Calculated properties

Within RPBE, the niobium boride Nb3B4 in Immm, no. 71 (remark: not checked against measurements) is found to have an a-axis Drude plasma energy squared of 37.0 eV², a bb component of the squared intraband plasma frequency, (ħω_p,bb)² of 30.2 eV² and a c-axis Drude plasma energy squared of 27.7 eV².

A Zn atom (bonded to 4 O; 2.47 Å from the defect) at interstitial H (charge +1; as a hydroxyl; nearest metals Zn at 2.5 Å, Zn at 2.5 Å, Zn at 2.5 Å, Zn at 2.6 Å and Zn at 2.8 Å) in amorphous InGaZnO_x (In/Ga/Zn molar ratio 5/1/6) was studied in LAK on r2SCAN geometries (remark: such values missed their lab check; a learned potential made the glass; includes a lasting rearrangement of the glass), where its C_Q(⁶⁷Zn) equals 18.5 MHz.

a near-interface As dangling-bond trap with Al, Ga and In back bonds (one of each) for Al2O3 on As-terminated In0.5Ga0.5As(001) (1.0 Å into the In0.5Ga0.5As from interface 2, the lower As-terminated (001) face of In0.5Ga0.5As against Al2O3, total charge 0, reaction: As-H → bare As + H on a nearby anion) was studied in RPBE (remark: one path at one site in one model; may include a change elsewhere in the stack; more than one step, with one saddle converged; not checked against measurements), where its ΔE‡ (forward) equals 1.03 eV and its energy of the transition state relative to the final state equals 0.55 eV.

Within optB88-vdW//rev-vdW-DF2, CH3C(CH2)CH3 adsorbed on HfN(100) exposing both Hf and N atoms (remark: the same calculation in rev-vdW-DF2 missed its lab check on binding energies) is found to have a ΔG_ads (harmonic approximation, 200 °C, 10 Pa) of 0.10 eV, a ΔG_ads (harmonic approximation, 300 °C, 10 Pa) of 0.36 eV and a ΔG_ads (harmonic approximation, 400 °C, 10 Pa) of 0.62 eV.

The reaction SiCl2(g) → SiCl2* (addition to dangling bonds; the Si atom bridges the two sites) at the two atoms of one dimer (bare Si and bare Si) on otherwise H-covered 3C-SiC(001)-2×1 (1.52 nm² cell) was studied in RPBE//r2SCAN+rVV10 (remark: not checked against measurements), where its reaction energy relative to the separated reactants equals -1.69 eV.

An O atom (bonded to 3 In; 1.58 Å from the defect) at interstitial H (charge -1; as a hydroxyl; nearest metals In at 2.4 Å, In at 2.5 Å, In at 2.7 Å, In at 2.9 Å and In at 2.9 Å) in amorphous form of In2O3 was studied in LAK on r2SCAN geometries (remark: such values missed their lab check; a learned potential made the glass; it may ionize in a larger cell; metals trap two of the electrons, and in HSE06 such forms are almost never as stable as charge +1; includes a lasting rearrangement of the glass), where its ¹⁷O quadrupolar coupling constant C_Q equals 3.52 MHz.

the ionization equilibrium [TaO(C6H4O2)(OH)2(H2O)]⁻ ⇌ H⁺ + [TaO(C6H4O2)(OH)3]²⁻ in water (ligand, in any protonation state: catecholate) was studied in DLPNO-CCSD(T)/CBS//B3LYP-D4 plus ωB97M-V/SMD solvation with no outer waters and a literature proton hydration energy (remark: the same calculation in ωB97M-V/SMD missed its lab check; the method's mean absolute error on like measurements is 4.4 log units), where its dissociation constant (pKa, 25 °C) equals 13.0.

Within r2SCAN+rVV10, octafluorocyclobutane adsorbed on bare wurtzite ZnO(10-10) (non-dissociative adsorption, θ = 0.75 nm⁻²) is found to have a nearest nonbonded approach of adsorbate F to surface Zn of 2.80 Å and a largest C-F bond length change upon adsorption of 0.016 Å.

Within TASK on r2SCAN+rVV10 geometries, a polar Pca2_1 HfO2(001) slab between the Ti faces of two TiN(111) electrodes shorted together (8 cation planes thick, rock-salt TiN strained to fit the film, abrupt single-domain model, polarization counted from cubic fluorite, with 1 O removed for each outermost cation at its top interface) (remark: not checked against measurements; electrons in the film probably pin an interface's barrier; such voltages were far off in lab checks, mostly with the wrong sign) is found to have a built-in potential V_bi (n-type Schottky barrier at the top electrode minus that at the bottom, at D = 0) of -0.50 V.

Within r²SCAN, Be solute in Rh (metallic rhodium) in Fm-3m, no. 225 (remark: this method missed its lab check on differences between solutes) is found to have an equilibrium vacancy-mechanism diffusion activation energy Q, measured from its lowest-energy site of 3.03 eV.

Within r²SCAN, an In atom (bonded to 4 O; to 5 O without the defect; 2.50 Å from the defect) at an O vacancy (charge +2; the missing O was bonded to 3 In; nearest metals In at 1.8 Å, In at 2.4 Å, In at 2.5 Å, In at 3.2 Å and In at 3.3 Å) in amorphous In-Ga-Zn oxide (In:Ga:Zn = 10:1:1) (remark: not checked against measurements; a learned potential made the glass; without the cell's charged background, about 0.2 eV higher per unit of positive charge; with the core hole its sign may differ) is found to have an initial-state In 1s core-level binding energy shift relative to the In average in the defect-free film of 0.24 eV and a ΔE_B(In 1s, initial state) with respect to the same site in the defect-free cell of 0.26 eV.

Within r2SCAN molecular dynamics, the recoil ejection of SiF3 from the surface of HF-modified H-Si(110) (originally one H on each top Si, 3.2 HF/nm² added) (T = 0 K, supercell area 1.25 nm², outward normal recoil of the whole SiF3 species, with its Si atom 0.97 Å deeper than the topmost atom and 1 Si–Si bond to the surface) (remark: not checked against measurements) is found to have an outward translational energy of desorbed SiF3 (estimated, 5.712 eV recoil) of 0.54 eV and an outward translational energy of desorbed SiF3 (estimated, 6.049 eV recoil) of 1.15 eV.

Within r2SCAN with half a core hole, the mean spectrum of 8 random O atoms in amorphous In-Ga-O with In:Ga = 3:1 (quenched, defect-free, sample ID 7, 1 eV broadening applied, energy calibrant: measured ZnO peak) (remark: not checked against measurements; a learned potential made the glass) is found to have an O K-edge absorption intensity at the top of peak 1 of 2 (as a cross section) of 1.10 Mb and a σ_peak (O K-edge, 2nd of 2 peaks) of 0.89 Mb.

A substitutional aluminum impurity at the gallium site next to a substitutional beryllium impurity at the gallium site in monoclinic gallia (charge +1, spin 1, on the Ga site with 4 O at a mean 1.84 Å and the Ga site with 6 O at a mean 2.00 Å, about C1 symmetry, nucleus: O with 1 Be at 1.80 Å and 2 Ga at 2.16 to 2.18 Å, with the most spin) was studied in HSE, where its isotropic hyperfine interaction with the oxygen-17 nucleus equals -28.0 MHz, its ¹⁷O dipolar hyperfine coupling T (A∥ = a_iso + 2T) equals -65.9 MHz, its nuclear quadrupole coupling constant of ¹⁷O equals -14.1 MHz, its η equals 0.17, its net spin within the atom's Voronoi cell equals 0.929 electrons and its local s-channel spin population (PAW-sphere projection) equals 0.014 electrons.

Within r2SCAN+rVV10, a shorted capacitor of wurtzite Al0.67Sc0.33N (0001) on Pt(111) and under Ti(0001) (8 cation planes thick, ordered alloy with zigzag chains of the rarer cation, fcc Pt and hcp Ti strained to fit the film, single domain, at the bottom electrode) (remark: this method missed its lab check; an electrode reconstructed; an interface reacted; includes any change in the interface's bonding) is found to have a Φ_n(P away from electrode) − Φ_n(P toward electrode) of -0.78 eV and a λ_eff of -0.032 Å.

BN in P63mc (wurtzite structure, in shear on (10-10) along [-12-10], other stresses relaxed) was studied in RPBE, where its true shear stress at a shear strain of 21% equals 65.3 GPa, its true shear stress at a shear strain of 22.8% equals 66.6 GPa and its true shear stress at a shear strain of 23.6% equals 65.9 GPa.

Within HSE, an O vacancy with 2 Al substituting for 2 neighboring Hf near the a-HfO2/a-InGaZnO4 interface (at a depth of 0.0 Å in amorphous HfO2 from interface 1) (remark: one site in one model) is found to have a net spin magnetic moment in charge state 0 of 0.00 Bohr magnetons.

Within ωB97M-V//r2SCAN+rVV10, the reaction Sc* + PEt3(g) → Sc(PEt3)* at a top Sc atom (originally bonded to 5 F) on ScF3(100), fivefold site (surface unit cell of 1.62 nm²) (remark: not checked against measurements; includes a rearrangement of the surface) is found to have a reaction energy ΔE for taking up the ligand of -1.82 eV.

The band of the Si-O stretch of OH bonded to Si (one mode per cell) at the reacting site after the step La-O-H* + Hf(NMe2)4 → La-O-Hf(NMe2)3* + HNMe2 (earlier: LaCp3 binds at O-H and loses Cp as CpH, then H2O replaces the grafted group's Cp with OH, releasing CpH (twice)) on α-cristobalite SiO2(101) slab bearing 4.9 single silanols (≡Si-OH) per square nanometer of surface (1.6 nm² supercell) was studied in r2SCAN+rVV10 (remark: not checked against measurements; other bonds also changed, which the equation doesn't show; the product may have lower forms), where its IR intensity per cell with the field normal to the surface equals 77 km/mol.

Within TASK, an O vacancy with added 2 H near the interface of La-doped HfO2/SiO2 on Si(001) (0.2 Angstrom into the amorphous HfO2 layer from interface 2, the first SiO2–HfO2 interface) (remark: one site in one model; the same calculation in HSE06 missed its lab check) is found to have a +2/0 CTL with respect to the VBM of Si of 0.50 eV.

A substitutional magnesium impurity at the gallium site next to a substitutional tin impurity at the gallium site in zincblende gallium(III) arsenide in F-43m, no. 216 (q = 0) was studied in r²SCAN (remark: such values missed their lab check, which had only other elements; one k-point can split like atoms by about 0.3 eV), where its initial-state Ga 2p core-level shift ΔE_B with respect to the perfect crystal for the atom at 3.5 Å from the defect centre equals -0.02 eV, its initial-state Ga 2p core-level shift ΔE_B with respect to the perfect crystal for the atom at 4.5 Å from the defect centre equals -0.10 eV, its average change in gallium 2p binding energy from its perfect-crystal value for 4 atoms 5.3 Å from the defect center (initial-state approximation) equals -0.12 eV and its initial-state Ga 2p core-level shift ΔE_B with respect to the perfect crystal for the atom at 6.0 Å from the defect centre equals -0.14 eV.

Sc on Sn's site in rutile SnO2 in P42/mnm (net spin 1 μB at charge 0 and 0 μB at charge -1) was studied in HSE06 + one-dimensional multiphonon theory (remark: the carrier changes its orbital on the way; from an extrapolated curve; near or past the s-wave limit, so it only shows fast capture; such values missed their lab check badly, and real capture can be far faster), where its hole trapping cross-section at 300 K, direct multiphonon mechanism, trap charge -1 before capture equals 2.5e-13 cm², its hole trapping cross-section at 150 K, direct multiphonon mechanism, trap charge -1 before capture equals 3e-13 cm², its hole trapping cross-section at 450 K, direct multiphonon mechanism, trap charge -1 before capture equals 2.3e-13 cm², its nonradiative hole capture coefficient at 300 K, direct multiphonon emission, for a centre initially in charge state -1 equals 2.5e-06 cm³/s and its activation energy of the hole capture cross section near 300 K for charge state -1 equals 0.00 eV.

Within PBEsol on r2SCAN+rVV10 geometries, a shorted capacitor of wurtzite ZnO (0001) between N-ended ZrN(111) electrodes (8 cation planes thick, rock-salt ZrN strained to fit the film, abrupt single-domain model) (remark: not checked against measurements; carriers spilled into the film in r2SCAN+rVV10, so barriers and fields reflect a pinned band edge, not the interface) is found to have an out-of-plane internal field E_int in the film (positive if parallel to the polarization) of -6.5 MV/cm.

Within ωB97M-V/C-PCM//B3LYP-D4, aqueous-phase Ge–O bond scission in the cluster model Ge(GeH3)2(OH)–OGeH3 of native GeOx, etchant HCl (reactants plus 3 explicit H2O, preformed etchant complex conc. 1 M, associative mechanism) (remark: this method missed its lab check) is found to have an overall free-energy barrier ΔG‡ (25 °C, largest climb from the reactants or any earlier minimum) of 11.7 kJ mol⁻¹ and a log10(k_Eyring/s⁻¹) per bond at 25 °C with 1 mol/L pre-associated etchant of 10.8.

Within PBEsol ΔSCF on r2SCAN+rVV10 geometries, a surface Ti atom (bonded to 8 Si, and to N and Zr of the adsorbate; 0.2 Å above the adsorbate-free surface's top heavy atom) beside reacted ZrCp(NMe2)3 (split into C9H17N2Zr (on Si and Ti) and C2H6N (on Ti)) on pristine C54 TiSi2(001) (surface concentration Γ = 0.64 nm⁻²) (remark: its lab check passed, but had no case like this; the thin slab distorts; the surface is metastable, as it has a lower form; other products may be lower) is found to have a ΔBE(Ti 2p3/2) vs. the substrate peak of 0.85 eV.

the aqueous cleavage of the Si-O bond of Si(CH3)(OH)2-OSi(OH)3 (a cluster model of a low-k organosilicate) by HF2⁻ with NH4⁺ (3 further explicit waters, etchant at 1 mol/L, its parts already together, associative path) was studied in r2SCAN-D4/SMD//B3LYP-D4 (remark: this method missed its lab check), where its G_rel of the 3rd intermediate (adduct, T = 25 °C, zero at isolated reactants) equals 40.6 kJ mol⁻¹ and its ΔG of the product complex vs. separated reactants (25 °C) equals -1.6 kJ mol⁻¹.

Within r²SCAN, a Si dangling bond (backed by two C and one O) with added H near the interface of SiO2 on 3C-SiC(001) (0.8 Å into the 3C-SiC from interface 2) (remark: one site in one model; a lower structure may be missing; the same calculation in HSE06 missed its lab check) is found to have a binding energy (positive if bound) relative to interstitial H 3.5 Å into the 3C-SiC (Fermi level at the VBM of 3C-SiC) of 0.55 eV, a binding energy (positive if bound) relative to interstitial H 3.5 Å into the 3C-SiC (Fermi level at mid-gap of 3C-SiC) of 2.27 eV and a binding energy (positive if bound) relative to interstitial H 3.5 Å into the 3C-SiC (Fermi level at the CBM of 3C-SiC) of 3.01 eV.

Within ωB97M-V/SMD//B3LYP-D4, the aqueous cleavage of the Si-C bond of Si(OSiH3)2(OH)-CH3 (a cluster model of a low-k organosilicate) by HF with H3O⁺ (3 further explicit waters, etchant at 1 mol/L, its parts already together, associative path) (remark: this method missed its lab check) is found to have a ΔG‡ component at 25 °C from the electronic energy in vacuum of 52.2 kJ mol⁻¹, a ΔΔG‡_solv (continuum model, 25 °C) of 50.3 kJ mol⁻¹, a vibrational zero-point term in the activation Gibbs energy at T = 25 °C of 4.8 kJ mol⁻¹, a thermal enthalpy contribution to the Gibbs free energy of activation at 25 °C of 0.4 kJ mol⁻¹ and an entropy term (-TΔS) of the free energy barrier at 25 °C of 56.8 kJ mol⁻¹.

The reaction SH* → S* + H* (decomposition of an adsorbed fragment; the group's H moves to a surface As atom that is three or more bonds from its site, and its S atom bonds to a surface In atom that is two bonds from its site) at two bonded surface atoms (In-SH and As-H) on otherwise clean InAs(110) (1.57 nm² cell) was studied in rev-vdW-DF2//r2SCAN+rVV10 (remark: r2SCAN+rVV10 missed its lab check on barriers), where its forward activation energy equals 0.83 eV and its reverse activation energy from an intermediate equals 0.04 eV.

Fluorine diffusing interstitially in W2C (tungsten semicarbide) in P-31m, no. 162 (fast-diffusion direction, parallel to the (001) plane) was studied in r2SCAN + harmonic transition-state theory (remark: not checked against measurements; most of the impurity would be trapped at vacancies, so a measured diffusivity would be lower; reaching this path from the most stable site may cost more), where its base-10 logarithm of the diffusivity D (m²/s) at 100 °C equals -24.6, its base-10 logarithm of the diffusivity D (m²/s) at 400 °C equals -16.6, its base-10 logarithm of the diffusivity D (m²/s) at 800 °C equals -12.9, its Arrhenius activation energy E_a of diffusion at 400 °C equals 1.33 eV and its log10 D_0 (D_0 in m²/s, T = 400 °C) equals -6.6.

A substitutional magnesium impurity at the silicon site next to an interstitial oxygen atom in beta-trisilicon tetranitride (charge -1, spin 1/2, about Cs symmetry, nucleus: Si with 4 N at 1.72 to 1.75 Å, 2.76 Å from the atom with the most spin) was studied in r2SCAN on HSE06 geometries (remark: the isotropic part lacks core polarization), where its isotropic hyperfine constant a(²⁹Si) equals 1.45 MHz and its ²⁹Si anisotropic hyperfine parameter b (with A∥ = a + 2b) equals -0.51 MHz.

Within HISS, a Ga DB (N_3 back-bonds) with added Cl, SiO2 on polar Al0.25Ga0.75N, near-interface (in Al0.25Ga0.75N, 0.6 Å from the metal-polar Al0.25Ga0.75N(0001)/SiO2 interface (no. 1)) (remark: one site in one model; the site was built around H, so may be tight; a lower structure may be missing; the passivant also bonds to other atoms; a nearby site is lower; a lower state of another sort isn't counted; not checked against measurements) is found to have a detachment energy of chlorine as a free atom, with the charge state staying at -1 of 3.27 eV.